Computed values

DFT-r2SCAN predicts that interstitial H in amorphous InGaZnO4 of low density (5.24 g/cm³) (Fermi level at the conduction band minimum, against ½H2) (remark: a learned potential made the glass; not checked against measurements; some of its traps are shallow in r2SCAN, and may ionise in a larger cell) has a standard deviation over sites of the formation energy (charge -1) of 0.39 eV.

r2SCAN on HSE06 geometries gives B on Si's site next to Ga on Si's site in α-quartz SiO2 [P3221] (charge -1, spin 1/2, about C1 symmetry, nucleus: Si with 4 O at 1.59 to 1.63 Å, 3.77 Å from the atom with the most spin) a net spin on the atom (in its Voronoi cell) of 0.000 electrons.

DFT-PBEsol gives Rh_5 on Ru(0001)-(2×2)-O (0.25 ML, hcp sites) (lowest-lying isomer found, unreacted with the support) (remark: the same calculation in r2SCAN+rVV10 missed its lab check; rests on an intact structure that is metastable against reacting with the surface) a binding energy per atom against isolated adatoms (positive if bound) of 0.69 eV, an energy per atom relative to the bulk metal of 1.11 eV, a binding energy per atom against free atoms (positive if bound) of 5.56 eV and an energy to split into adsorbed clusters of 3 and 2 atoms of 1.20 eV.

HSE06 + one-dimensional multiphonon theory gives a Se-on-O substitution (SeO) in monoclinic HfO₂ (O site, CN = 3 (Hf), d_avg = 2.08 Å, M = 0 μB (q = +2), 1 μB (q = +1)) (remark: it has rearranged away from the named sites; one charge is never the lowest (negative U); from an extrapolated curve; other routes probably dominate; depends on where the coupling is taken; such values missed their lab check badly, and real capture can be far faster) a direct multiphonon capture cross-section at 300 K (electron capture at charge +2) of 2.6e-16 cm², a direct multiphonon capture cross-section at 150 K (electron capture at charge +2) of 1.4e-16 cm², a direct multiphonon capture cross-section at 450 K (electron capture at charge +2) of 4.8e-16 cm², a direct multiphonon capture coefficient at 300 K (electron capture at charge +2) of 2.4e-09 cm³/s and an activation energy of the capture cross-section near 300 K (electron capture at charge +2) of 0.04 eV.

r2SCAN+rVV10 predicts that the reaction Si-H* + AlMe2Cl → Si-AlMeCl* + CH4 (ligand exchange on a hydrogen-ended surface) on Si(100)-(2×1), with one H on each dimer atom (1.18 nm² cell) (remark: not checked against measurements) has an adsorption energy before reaction (negative if bound) of -0.58 eV, a reaction energy (from the separated reactants to the separated products) of -0.62 eV, a reaction energy (from the separated reactants to the adsorbed products, before desorption) of -0.83 eV and a desorption energy of the gaseous product of 0.21 eV.

r2SCAN+rVV10 predicts that the reaction Co* + 2 HCl(g) + 2 NH3(g) → CoCl2(NH3)2(g) + H2(g) at the added Co atom (originally bonded to 3 Co) on Co(0001) surface with an adatom (1.31 nm² surface cell) (remark: not checked against measurements; another spin state is close in energy) has an overall reaction energy per atom removed of -2.29 eV.